According to HSE, ErBiO3 in R3c (remark: 4f levels left out) has a calculated band gap of 4.3 eV.
According to r²SCAN, hexagonal CdOHBr in P6_3mc has an ε∞ (r2SCAN) of 3.85.
At the HSE level, rhombohedral HfTl2As2O6 in R-3m shows a volume of 18 Å³ per atom.
According to phonons alone in PBEsol, at 300 K, trigonal Cu2SrKP2 in P-3m1 has an electron mean free path λ (300 K) of 19.0 nm.
According to r2SCAN+rVV10, averaged at 300 K, CuZnSn3P5 in C2 has a ⟨mh*⟩ of 0.39 m_0.
According to GGA-PBE, hexagonal AlCa3N in P6_3/mmc has a ΔEf of -0.5 eV atom⁻¹.
At the Boltzmann equation in r2SCAN level, triclinic Cu2TaRb5P4 in P-1 (temperature: 450) shows a mean κ_lat at T = 450 K obtained by solving the phonon Boltzmann equation with r2SCAN force constants of 0.43 W/m-K, a κ_lat along the lowest-conductivity axis (T = 450 K, BTE, r²SCAN) of 0.34 W/m-K, a κph anisotropy ratio (max/min, 450 K, r2SCAN-BTE) of 1.68, a ⟨Γ/ω⟩ (phonon BTE, r2SCAN, 450 K) of 6.3 % and a Wigner coherence term as a fraction of the total lattice thermal conductivity at 450 K (r2SCAN, Boltzmann transport) of 39 %.
According to r2SCAN+D4, Nb3SeBr7 in P3m1 has a ΔEf of -1.2 eV atom⁻¹.
At the r2SCAN+rVV10 level, tetragonal Cd3Te2I2 in P-4m2 shows a ΔEf of -0.6 eV atom⁻¹.
According to isotropic Eliashberg theory in PBEsol, trigonal CuBa2Si2P in P3m1 has a superconducting transition temperature from isotropic Eliashberg theory of 0.3 K.
According to r2SCAN, for the best-conducting or the mean polarisation, tetragonal MoI4F2 in I4/mmm has a first plasmon energy Ep (best-conducting or mean polarisation) of 4.90 eV.
According to HSE, Ba2B3S6F in P-6c2 has a calculated direct band gap of 3.88 eV, a mass per unit volume of 2.57 g/cc and an energy above the convex hull of competing phases of 59 meV/atom.